DFT results

r²SCAN with HSE06 band edges run on Pb2ZrTiO6 (space group R3m), interstitial Au, in the growth that favours it most, with chemical potentials relative to the elements of 0 eV for Au (remark: a lower state may be missing; not checked against measurements) finished: E_form (EF at midgap) = 3.82 eV
r²SCAN with HSE06 band edges run on rutile SnO2 (space group #136), oxygen-site phosphorus, Δμi = 0 for all elements, relative to the elemental phases (remark: an unsure finite-size correction; not checked against measurements) finished: E_form (EF at midgap) = 2.15 eV, preferred defect charge q with the electron chemical potential at mid-gap = 5 e
HSE06 run on InAl3As4 (space group #215), aluminum-site ruthenium, ordered alloy, chemical potentials referenced to the elemental phases (remark: a hybrid suits this metal reservoir poorly; not checked against measurements) finished: E_form (EF at midgap) = 2.57 eV, preferred defect charge q with the electron chemical potential at mid-gap = 0.00 e, formation energy (charge +1, Fermi level at VBM) = 1.88 eV, formation energy (charge 0, Fermi level at VBM) = 2.57 eV, formation energy (charge -1, Fermi level at VBM) = 3.97 eV, formation energy (charge -2, Fermi level at VBM) = 5.83 eV
r²SCAN+rVV10 with HSE06 band edges run on cristobalite-like GeSe2 (space group #122), germanium-site niobium, Δμi = 0 for all elements, relative to the elemental phases (remark: not checked against measurements) finished: E_form (EF at midgap) = -0.60 eV, preferred defect charge q with the electron chemical potential at mid-gap = 0.00 e
r²SCAN with HSE06 band edges run on Zn2SnO4 (space group #91), zinc-site lithium, Wyckoff site 4a, coordination number 6 with O ligands, mean distance 2.12 Å, each chemical potential equal to the energy per atom of the pure element (remark: not checked against measurements) finished: E_form (EF at midgap) = 0.31 eV, preferred defect charge q with the electron chemical potential at mid-gap = -1 e
rev-vdW-DF2 with HSE06 band edges run on ZnTe (space group F-43m), Nb on Zn's site, with the pure elements as reservoirs (remark: not checked against measurements) finished: E_form (EF at midgap) = 2.65 eV, preferred defect charge q with the electron chemical potential at mid-gap = 1 e
HSE06 run on MgZnSe2 (space group #115), selenium-site sulfur, ordered alloy, chemical potentials referenced to the elemental phases (remark: not checked against measurements) finished: E_form (EF at midgap) = -0.25 eV, preferred defect charge q with the electron chemical potential at mid-gap = 0.00 e, formation energy (charge 0, Fermi level at VBM) = -0.25 eV
HSE06 run on Zn4SeS3 (space group #215), selenium-site chlorine, ordered alloy, chemical potentials referenced to the elemental phases (remark: not checked against measurements) finished: E_form (EF at midgap) = -0.09 eV, preferred defect charge q with the electron chemical potential at mid-gap = 1 e, formation energy (charge +1, Fermi level at VBM) = -1.61 eV
rev-vdW-DF2 with HSE06 band edges run on GaAl3P4 (space group #215), aluminum-site boron, ordered alloy, chemical potentials referenced to the elemental phases (remark: not checked against measurements) finished: E_form (EF at midgap) = 1.61 eV, preferred defect charge q with the electron chemical potential at mid-gap = 0.00 e
rev-vdW-DF2 with HSE06 band edges run on luzonite Ga3AlAs4 (space group P-43m), Au on Ga's site, an ordered alloy, with the pure elements as reservoirs (remark: not checked against measurements) finished: E_form (EF at midgap) = 2.07 eV, preferred defect charge q with the electron chemical potential at mid-gap = -1 e